According to HSE06, V substituting for Ta in Ca2Ta2O7 [C2/m] (1 in 6) has a substitution energy of 1.6 eV.

At the LDA level, substitutional Co on the Ni site (CoNi) in Y$_{3}$NiAl$_{3}$ [P$\bar{1}$] (1 out of 4) (remark: doubtful: it includes the strain energy of another functional's geometry) shows a substitution energy of 0.2 eV.

At the PBEsol level, Si substituting for As (site 3 of 5) in In3Al3PAs5 [Pm] (1 in 10) shows a substitution energy of 1.4 eV.

According to LDA, substitutional Sb on the Co site (SbCo) in Co$_{3}$Si [P6$_{3}$/mmc] (1 out of 18) (remark: doubtful: it includes the strain energy of another functional's geometry) has a substitution energy of 2.2 eV.

At the PET-OMat-S (machine-learned potential) level, substitutional Y on the Hf site (YHf) (3-fold site) in Hf$_{4}$BiAsP$_{2}$ [P$\bar{6}$m2] (1 out of 16) shows a substitution energy of -0.7 eV.

At the SevenNet-0 (machine-learned potential) level, substitutional Se on the O site (SeO) in spinel GeCu$_{2}$O$_{4}$ (1 out of 16) shows a substitution energy of 2.3 eV.

At the vdW-DF-C09 level, substitutional N on the O site (NO) (site 3 of 5) in Lu$_{2}$TiSiO$_{7}$ [Cm] (1 out of 21) (remark: doubtful: it includes the strain energy of another functional's geometry) shows a substitution energy of 4.9 eV.

According to r²SCAN, substitutional Lu on the Sc site (LuSc) in Sc$_{2}$Pt$_{5}$Ge [Pbam] (1 out of 8) has a substitution energy of 0.1 eV.

At the rVV10 level, substitutional Bi on the Hg site (BiHg) in montroydite (HgO) [Pnma] (1 out of 16) shows a substitution energy of -1.1 eV.

At the r²SCAN level, substitutional Sr on the Ba site (SrBa) in BaMg$_{2}$ [P6$_{3}$/mmc] (1 out of 12) shows a substitution energy of 0.0 eV.

According to PBEsol, substitutional Ta on the Sc site (TaSc) in Sc$_{4}$C$_{3}$ [I$\bar{4}$3d] (1 out of 16) (remark: doubtful) has a substitution energy of 0.8 eV.

According to MACE-MPA-0+D3(BJ) (machine-learned potential), substitutional Ge on the O site (GeO) (next to 1 Zr) in Ruddlesden-Popper Ba$_{2}$ZrO$_{4}$ [I4/mmm] (1 out of 20) has a substitution energy of 7.1 eV.

At the HSE06 level, substitutional Zn on the In site (ZnIn) (site 2 of 3) in In$_{3}$Ga$_{5}$N$_{8}$ [Cm] (1 out of 6) shows a substitution energy of 1.6 eV.

At the PBEsol level, substitutional F on the O site (FO) (next to 3 Hf and 3 Zr) in Hf$_{3}$Zr$_{9}$O$_{4}$ [R32] (1 out of 8) shows a substitution energy of 2.3 eV.

At the PBEsol+D3(BJ) level, substitutional I on the Se site (ISe) in LiAgGa$_{2}$Se$_{4}$ [I$\bar{4}$] (1 out of 20) (remark: doubtful: it includes the strain energy of another functional's geometry) shows a substitution energy of 1.2 eV.

According to HSE06, substitutional Cd on the Hg site (CdHg) (site 1 of 2) in BeHg$_{6}$Te$_{7}$ [R3] (1 out of 12) (remark: doubtful: it includes the strain energy of another functional's geometry) has a substitution energy of -0.6 eV.